DFT results

DFT-PBEsol run on Mg3Cd3Se4Te2 [P1], neutral Cd vacancy (site 2 of 3), 24-atom cell, from the pure elements (remark: doubtful) finished: E_f = 3.42 eV
PET-MAD-S 1.6+D3(BJ) (machine-learned potential) run on InAl3PAs3 [Pmm2], neutral As antisite on the P site (As_{P}), pure-element reservoirs, 32-atom supercell finished: E_f = 0.17 eV
hybrid DFT (HSE06) run on Pd2AuAgSn4 [P-3m1], neutral interstitial C (C_{i}), pure-element reservoirs, 32-atom supercell (remark: doubtful: it includes the strain energy of another functional's geometry) finished: E_f = 4.06 eV
PET-MAD-S 1.6 (machine-learned potential) run on Zr4NiS8 [C2/m], neutral interstitial C (C_{i}), pure-element reservoirs, 26-atom supercell finished: E_f = 5.12 eV
PET-MAD-S 1.6 (machine-learned potential) run on MgY3Sc3Se8 [R-3m], neutral interstitial C (C_{i}), pure-element reservoirs, 30-atom supercell finished: E_f = 2.30 eV
MACE-MPA-0+D3(BJ) (machine-learned potential) run on Ga3PAs2 [C2221], neutral P antisite on the As site (P_{As}) (site 2 of 2), pure-element reservoirs, 24-atom supercell finished: E_f = -0.08 eV
PET-MAD-S 1.6 (machine-learned potential) run on Cu3BiO4 [Pm-3n], neutral interstitial H (H_{i}), pure-element reservoirs, 32-atom supercell finished: E_f = 0.44 eV
DFT-PBEsol run on CaTiIr2Ge [I-4m2], neutral missing Ti atom (v_{Ti}), pure-element reservoirs, 25-atom supercell finished: E_f = 2.76 eV
hybrid DFT (HSE06) run on In3GaAs4 [P-4m2], neutral In-on-Ga antisite, 32-atom cell, from the pure elements (remark: doubtful: it includes the strain energy of another functional's geometry) finished: E_f = 0.10 eV
rev-vdW-DF2 run on RhPd3Ge4 [Pm], neutral Pd self-interstitial (Pd_{i}), pure-element reservoirs, 32-atom supercell (remark: doubtful: it includes the strain energy of another functional's geometry) finished: E_f = 1.64 eV
BLYP run on MgIn2VO6 [R3], neutral Mg antisite on the In site (Mg_{In}) (site 2 of 2), pure-element reservoirs, 40-atom supercell (remark: doubtful: it includes the strain energy of another functional's geometry) finished: E_f = -3.46 eV
DFT (r2SCAN) run on K3SiTe3 [C2/m], neutral missing Te atom (v_{Te}) (7-fold site), pure-element reservoirs, 28-atom supercell finished: E_f = 2.25 eV
r²SCAN+SOC run on Ir3Ni7 [C2/m], neutral Ni vacancy (site 2 of 4), 30-atom cell, Ir-rich (remark: doubtful: it includes the strain energy of another functional's geometry) finished: E_f = 1.70 eV
r²SCAN+SOC run on Tl2ZnSiTe4 [I-42m], neutral missing Te atom (v_{Te}), pure-element reservoirs, 32-atom supercell finished: E_f = 1.80 eV
hybrid DFT (HSE06) run on In5As2Sb3 [Cm], neutral In antisite on the Sb site (In_{Sb}) (site 1 of 2), pure-element reservoirs, 30-atom supercell (remark: doubtful: it includes the strain energy of another functional's geometry) finished: E_f = 1.97 eV
PET-OMAD-S (machine-learned potential) run on Hf8C3N2 [C2/m], neutral C vacancy (site 2 of 2), 26-atom cell, from the pure elements finished: E_f = 2.72 eV